silicon nitride, primary N recoil, β-Si3N4 structure, on a threefold axis, bonded to 3 Si, 182-atom cell at 0 K, kicked about 3° off the line of one of its bonds, away from that neighbour, 58° from pointing at a bonded neighbour, 92° from the c axis, on a line that passes 1.2 Å from the N atom 2.5 Å ahead by r²SCAN molecular dynamics -> maximum displacement of the primary knock-on atom after a recoil of 11.9 eV 1.78 Å, maximum displacement of the primary knock-on atom after a recoil of 14.3 eV 2.25 Å, maximum displacement of the primary knock-on atom after a recoil of 15.7 eV 2.40 Å, maximum displacement of the primary knock-on atom after a recoil of 17.2 eV 3.18 Å
magnesium oxide (Fm-3m), primary O recoil, bonded to 6 Mg, 184-atom cell at 0 K, kicked along [-0.24 -0.73 1], 37° from pointing at a bonded neighbour, on a line that passes 0.7 Å from the O atom 2.9 Å ahead by r²SCAN molecular dynamics -> maximum displacement of the primary knock-on atom after a recoil of 11.9 eV 1.36 Å, maximum displacement of the primary knock-on atom after a recoil of 17.2 eV 1.85 Å, maximum displacement of the primary knock-on atom after a recoil of 20.6 eV 2.27 Å, maximum displacement of the primary knock-on atom after a recoil of 22.6 eV 2.83 Å, maximum displacement of the primary knock-on atom after a recoil of 24.8 eV 3.31 Å